r²SCAN with half a core hole gives an O atom (neighbours Ga at 1.85 Å (which has 5 O), Ga at 1.94 Å (5 O), Ga at 1.97 Å (5 O)) in amorphous Ga-Zn oxide (Ga:Zn = 2:1) (defect-free, quenched sample 2, 1 eV broadening, energy scale calibrated to ZnO's measured peak) (remark: such values missed their lab check; a learned potential made the glass) an O K-edge onset energy (σ = 0.25 Mb) of 532.55 eV, a normalized first moment of the O K-edge XAS spectrum over 528–548 eV of 539.37 eV, an O K-edge XAS peak position (1st of 3 peaks) of 534.6 eV, an O K-edge photoabsorption peak location (no. 2 of 3) of 539.9 eV and an O K-edge photoabsorption peak location (no. 3 of 3) of 542.6 eV.